Calculated properties

compound & case & theory & remark & E$_B$(In 3d) − ⟨E$_B$(In 3d, defect-free film)⟩ [eV] \\
\hline
a-InGaZnO$_4$ at a low density of 4.75 g/cm³ & In atom (with a share of the trapped electrons; neighbours O at 2.08, 2.17, 2.27 and 2.54 Å; nearest metal Ga at 2.61 Å; 1.46 Å from the defect) at an O vacancy (charge 0; the missing O was bonded to 2 In and 1 Ga; nearest metals In at 1.5 Å, Ga at 1.9 Å, Zn at 3.0 Å, In at 3.1 Å and Ga at 3.4 Å) & HSE06 ΔSCF on r2SCAN geometries & not checked against measurements; a learned potential made the glass; includes a lasting rearrangement of the glass & -0.32 \\